Computed values

When ClF3 on free-standing monolayer MoS2 with 1/16 of the top-layer S atoms removed (not dissociated, surface concentration 0.72E14 cm-2) is calculated with r2SCAN+rVV10 (remark: at best metastable, as a reacted form is lower in r2SCAN+rVV10), the minimum non-bonding separation of adsorbate Cl from surface S is 2.81 Å and the maximum change in Cl–F bond length upon adsorption is 0.033 Å.